DFT results

SOGGA11 predicts that SrPd$_5$Ga$_2$ (Immm) (ε$_{biax}$ = +2.4% in the (100) plane, all other strains zero) has a theoretical bandgap of 0.00 eV.
PBE0 gives ordered In$_{0.75}$Ga$_{0.25}$P$_{0.25}$As$_{0.75}$ (P3m1) a theoretical bandgap of 1.19 eV.
HISS predicts that CuPtF$_6$ (P$\bar{1}$) has a theoretical bandgap of 4.80 eV.
DFT-HSE06 predicts that Na3TaO4 (I-42m) has a theoretical bandgap of 5.37 eV.
mBEEF predicts that Pb$_2$CdSnTe$_4$ (Cccm) has a theoretical bandgap of 0.00 eV.
DFT-HSE06 gives FeF$_2$ (I4/mmm) (remark: doubtful) a theoretical bandgap of 3.77 eV.
PBEsol+D3(BJ) gives C26H12Se8 (P-1) (on the lattice of C26H12S8) a theoretical bandgap of 1.13 eV.
r2SCAN+D3(BJ) predicts that F (R$\bar{3}$m) (pressure: 6 GPa) (remark: doubtful: two programs disagree under rVV10) has a theoretical bandgap of 2.84 eV.
In experiments on LaH3 (Fm-3m), the optical gap is 1.87 eV. revM06 gives LaH$_3$ (P6$_3$/mmc) a theoretical bandgap of 2.65 eV.
PBEsol+DMFT gives NbPt$_3$ (Pm$\bar{3}$m) (-1.5% uniaxial strain parallel to [001]) a theoretical bandgap of 0.00 eV.
PBEsol+DMFT gives MgScTi$_4$Co$_6$ (I4/mmm) (pressure: 15 GPa) a theoretical bandgap of 0.00 eV.
DFT-HSE06 gives C$_5$FeS$_5$ (C2/c) a theoretical bandgap of 2.77 eV.